Calculated properties

When Sc5MgZn3 intermetallic (P63/mcm, hexagonal) is calculated with DFT (r2SCAN), the Vzz(Mg) is -0.61 ×10²¹ V/m², the EFG asymmetry parameter η at the Mg site is 0.00, the Mg quadrupolar coupling magnitude is 2.95 MHz, the max. NQR freq. (Mg) is 0.885 MHz, the Vzz(Zn) is -2.56 ×10²¹ V/m² and the EFG asymmetry parameter η at the Zn site is 1.
When Mg2Al3Si2 (C2/m) is calculated with DFT (r2SCAN), the Vzz(Mg) is -0.57 ×10²¹ V/m², the EFG asymmetry parameter η at the Mg site is 0.23, the Mg quadrupolar coupling magnitude is 2.73 MHz, the max. NQR freq. (Mg) is 0.809 MHz, the Vzz(Si) is 0.82 ×10²¹ V/m² and the EFG asymmetry parameter η at the Si site is 0.23.
When LiTlHgF4 (P21/m) is calculated with r²SCAN+rVV10 shifted to the HSE06 gap, the refractive index in the long-wavelength limit is 1.79, the electronic part of the relative permittivity (εel) is 3.20, the index of refraction n for 589 nm light is 1.83, the long-wavelength Δn is 0.048, the optical birefringence at 589 nm is 0.059 and the Vd is 24.
When Tl2UBr5Cl (I4mm) is calculated with r²SCAN+rVV10, the volume per atom is 33.4 Å^3/atom.
When Cs2PuO3 (Cmc21) is calculated with hybrid DFT (HSE06), the calculated min. direct gap is 3.17 eV.
We ran DFT (r2SCAN) on Sr2Rh2Ga3 intermetallic (C2/m, monoclinic) and found that its CIE 1976 lightness is 73, its CIELAB red-green coordinate a* is 1, its b* value is 2 and its chroma (C*ab) is 2.
When Cs2KIrCl6 (cesium potassium iridium chloride) (Fm-3m, cubic) is calculated with hybrid DFT (HSE06), the calculated min. direct gap is 3.55 eV, the calculated energy gap including spin-orbit interaction is 3.35 eV and the calculated Eg^dir (with SOC) is 3.35 eV.
We ran DFT (r2SCAN) on Ta2FePdSn2 intermetallic (I-42d, tetragonal) and found that its m*_DOS (electrons) is 1.5 m_0, its 300 K effective density of conduction-band states NC is 4.7e+19 cm^-3, its splitting between the lowest and second-lowest conduction bands is 0.00 eV, its mh* is 1.8 m_0, its mh* (DOS) is 6.1 m_0 and its effective valence band density of states (300 K) is 3.8e+20 cm^-3.
We ran DFT (r2SCAN) on Ba2BeN2 (barium beryllium nitride) (I4/mmm, tetragonal) and found that its NN Be–N separation is 1.54 Å and its NN Ba–N separation is 2.70 Å.
We ran DFT (r2SCAN) on ZrNF (P21/c) and found that its pressure coefficient of the band gap dE_g/dP is 7.2 meV/GPa, its calculated band gap volume deformation potential is -1.14 eV, its calculated volume deformation potential of the minimum direct band gap is -1.66 eV and its hydrostatic bulk modulus is 157 GPa.
We ran DFT (r2SCAN) on Co2Zn2Ga intermetallic (P4/mbm, tetragonal) and found that its maximum spin moment within an atomic sphere is 1.35 Bohr magnetons and its total energy of the lowest non-AM ordering minus that of the lowest AM ordering is -102 meV per magnetic atom.
When Nb2Ni3B2 (niobium nickel boride) (Cmmm, orthorhombic) is calculated with DFT (r2SCAN), the hyperbolic spectral bandwidth Δ(ħω) is 0.00 eV and the average interband ε₂ between 800 and 2500 nm is 49.
We ran DFT (r2SCAN) on CuAu (C2/m) and found that its density of states at the Fermi level with spin-orbit coupling is 0.26 per eV per atom.
We ran r²SCAN+U on Sr2MnO3Cl (P4/nmm, tetragonal) and found that its density of states at the Fermi level is 0.12 per eV per atom.
We ran DFT (r2SCAN) on Mg8Rh2Pd intermetallic (C2/m, monoclinic) and found that its hyperbolic spectral bandwidth Δ(ħω) is 0.00 eV and its average interband ε₂ between 800 and 2500 nm is 37.
When La2NiIr3Al4 intermetallic (P-4m2, tetragonal) is calculated with DFT (r2SCAN), the imaginary part of the interband dielectric function at 3 eV is 15 and the imaginary part of the interband dielectric function at 5 eV is 6.3.
When Ru2PdGa3 intermetallic (P4/mmm, tetragonal) is calculated with DFT (r2SCAN), the CIE 1976 lightness is 71, the CIELAB red-green coordinate a* is -1, the b* value is -3 and the chroma (C*ab) is 3.
When Hf2Cu2Zn intermetallic (P4/mbm, tetragonal) is calculated with DFT (r2SCAN), the absorption cross section per particle volume (C_abs/V) for a small sphere immersed in water, 400 to 700 nm is 16 μm²/μm³ and the absorption cross section per particle volume (C_abs/V) for a small sphere immersed in water, 700 to 1350 nm is 5.1 μm²/μm³.
When Ni15GaGe4 (nickel gallium germanide) (P4/mmm, tetragonal) is calculated with DFT (r2SCAN), the mean Ni Bader volume is 10.7 Å^3, the mean Ga Bader volume is 10.9 Å^3 and the mean Ge Bader volume is 12.3 Å^3.
When VWMo2 intermetallic (P4/mmm, tetragonal) is calculated with DFT (r2SCAN), the plasma frequency ωp is 7.09 eV, the RMS Fermi velocity is 8.05 ×10⁵ m/s, the ρ·λ is 8.46 ×10⁻¹⁶ Ω m², the min. plasma freq. is 6.99 eV, the highest plasma frequency ωp in any direction is 7.27 eV and the ρ0λ along the best axis is 7.97 ×10⁻¹⁶ Ω m².
We ran DFT (r2SCAN) on Sc3RuGa2 (P4/mmm) and found that its Sc 3d PDOS per atom integrated over occupied states is 1.9, its occupied Sc 3d band centre relative to EF is -1.94 eV, its Ru 4d PDOS per atom integrated over occupied states is 7.4, its occupied Ru 4d band centre relative to EF is -2.18 eV, its Ga 4s PDOS per atom integrated over occupied states is 1.2 and its occupied Ga 4s band centre relative to EF is -6.63 eV.
When SrZnF4 (strontium zinc fluoride) (P21/c, monoclinic) is calculated with DFT (r2SCAN), the stiffness coefficient c11 is 104 GPa, the stiffness coefficient c12 is 50.5 GPa, the stiffness coefficient c13 is 56.6 GPa, the stiffness coefficient c22 is 118 GPa, the stiffness coefficient c23 is 74.2 GPa and the stiffness coefficient c33 is 132 GPa.
We ran DFT (r2SCAN) on Hf2MoO4(PO4)2 (Pbcn, orthorhombic) and found that its volume per atom is 15.5 Å^3/atom.
When Ba2Ti5O9 (barium titanium oxide) (Pmm2, orthorhombic) is calculated with r²SCAN+U, the valence-band separation Ev1 − Ev2 within the VBM spin channel is 0.20 eV.